Computed values

Calculations on CsRbLiInH6 [P3m1] ((0001)-plane biaxial strain: +1.6%) with PET-MAD-S 1.6 (machine-learned potential) yield a volume of 18 Å³/atom. With r²SCAN, we obtain for Ag2AuSbTe4 [I-42m] a lowest optical phonon at the zone centre (negative if imaginary) of 21.55 cm⁻¹. With PBEsol, we obtain for TiMnGa [I4mm] a lowest optical phonon at the zone centre (negative if imaginary) of 200.1 cm⁻¹. Calculations on Al3BSb2As2 [Amm2] with r²SCAN yield a highest zone-centre vibration of the computed cell of 543.8 cm⁻¹ and an energy of mixing from Al3BSb4 and Al3BAs4 in the Amm2 structure of 43.72 meV/atom. With GFN1-xTB (tight binding), we obtain for Ga3AlBAs5 [R3m] a volume of 21 Å³/atom. Calculations on elemental selenium [C2221] with r2SCAN+D3(BJ) yield a density of 4.466 g/cm³, a mean distance to the nearest neighbour of 2.265 Å, a lattice constant a of 5.481 Å, a lattice constant b of 8.532 Å, a lattice constant c of 5.024 Å and a mean distance from the Se site to its first shell of neighbours of 2.265 Å. When Se (gray, P3121) is measured, the density is 4.809 g/cm³ (298 K). Calculations on Cu2CaGeTe4 [I-42m] (-2.4% biaxial strain in the (100) plane) with LDA yield a volume of 29 Å³/atom. With HISS, we obtain for Pb2MgSnS4 [Pmm2] (at the lattice parameters of Pb2CdSnS4) a theoretical smallest direct gap of 0.332 eV. Calculations on SrLuAgSe3 [Cmcm] (on the lattice of SrLaAgSe3) with r²SCAN yield a mean distance to the nearest neighbour of 2.770 Å and a mean distance from the Lu site to its 6 nearest neighbours of 2.950 Å. With PBEsol, we obtain for W3Nb [Pm-3n] an electron-phonon coupling constant λ of 0.696 and an electrons' mean free path at 300 K of 3.828 nm. Calculations on MnAlF5 [Immm] ((100)-plane biaxial strain: +0.8%) with PBEsol yield a lowest optical phonon at the zone centre (negative if imaginary) of 57.91 cm⁻¹. Calculations on SrCu [R-3m] with r²SCAN yield a lowest optical phonon at the zone centre (negative if imaginary) of 68.44 cm⁻¹.